First-principles data

1. amorphous InGaZnO4 of low density (4.75 g/cm³), Ga atom (bonded to 4 O; 2.68 Å from the defect) at interstitial H (charge -1; as H on metal; nearest metals In at 1.8 Å, Ga at 2.7 Å, Zn at 2.8 Å, Ga at 3.1 Å and In at 3.3 Å): r2SCAN (remark: not checked against measurements; a learned potential made the glass; usually not the lowest form at this charge; without the cell's charged background, about 0.2 eV higher per unit of positive charge; with the core hole its sign may differ) Ga 1s binding energy shift in the initial-state approximation, relative to the Ga mean in the pristine film 0.03 eV, defect-induced initial-state shift in the Ga 1s binding energy of the same atom -0.23 eV
2. a-Ga2O3, Ga atom (bonded to 6 O; to 5 O without the defect; 3.77 Å from the defect) at an O vacancy holding one H (charge +1; as H on metal; the missing O was bonded to 3 Ga; nearest metals Ga at 1.9 Å, Ga at 2.2 Å, Ga at 2.3 Å, Ga at 3.3 Å and Ga at 3.7 Å): r2SCAN (remark: not checked against measurements; a learned potential made the glass; without the cell's charged background, about 0.2 eV higher per unit of positive charge; with the core hole its sign may differ) Ga 1s binding energy shift in the initial-state approximation, relative to the Ga mean in the pristine film -0.17 eV, defect-induced initial-state shift in the Ga 1s binding energy of the same atom 0.03 eV
3. amorphous multicomponent oxide with In, Ga and Zn cations in a mole ratio of 1:2:1, Ga atom (bonded to 5 O; 3.79 Å from the defect) at an O vacancy (charge 0; the missing O was bonded to 3 Ga; nearest metals Ga at 1.6 Å, Ga at 1.6 Å, Ga at 2.4 Å, Ga at 3.2 Å and Zn at 3.4 Å): r2SCAN (remark: not checked against measurements; a learned potential made the glass; with the core hole its sign may differ) Ga 1s binding energy shift in the initial-state approximation, relative to the Ga mean in the pristine film 0.22 eV, defect-induced initial-state shift in the Ga 1s binding energy of the same atom -0.02 eV
4. amorphous In-Ga oxide (In:Ga = 1:2), Ga atom (bonded to 5 O; 3.62 Å from the defect) at interstitial H (charge +1; as a hydroxyl; nearest metals Ga at 2.5 Å, Ga at 2.5 Å, Ga at 2.7 Å, Ga at 3.3 Å and Ga at 3.5 Å): r2SCAN (remark: not checked against measurements; a learned potential made the glass; without the cell's charged background, about 0.2 eV higher per unit of positive charge; with the core hole its sign may differ) Ga 1s binding energy shift in the initial-state approximation, relative to the Ga mean in the pristine film 0.05 eV, defect-induced initial-state shift in the Ga 1s binding energy of the same atom 0.04 eV
5. amorphous multicomponent oxide with In, Ga and Zn cations in a mole ratio of 4:1:1, Ga atom (bonded to 5 O; 2.65 Å from the defect) at interstitial H (charge +1; as a hydroxyl; nearest metals Zn at 2.3 Å, In at 2.6 Å, Ga at 2.7 Å, In at 2.7 Å and In at 2.9 Å): r2SCAN (remark: not checked against measurements; a learned potential made the glass; includes a lasting rearrangement of the glass; without the cell's charged background, about 0.2 eV higher per unit of positive charge; with the core hole its sign may differ) Ga 1s binding energy shift in the initial-state approximation, relative to the Ga mean in the pristine film 0.48 eV, defect-induced initial-state shift in the Ga 1s binding energy of the same atom 0.36 eV
6. amorphous multicomponent oxide with In, Ga and Zn cations in a mole ratio of 1:3:2, Ga atom (bonded to 4 O; 3.70 Å from the defect) at an O vacancy holding one H (charge +1; as H on metal; the missing O was bonded to 2 In, 1 Ga and 1 Zn; nearest metals Ga at 1.7 Å, In at 2.1 Å, In at 2.6 Å, Zn at 2.6 Å and Ga at 3.7 Å): r2SCAN (remark: not checked against measurements; a learned potential made the glass; without the cell's charged background, about 0.2 eV higher per unit of positive charge; with the core hole its sign may differ) Ga 1s binding energy shift in the initial-state approximation, relative to the Ga mean in the pristine film 0.44 eV, defect-induced initial-state shift in the Ga 1s binding energy of the same atom 0.10 eV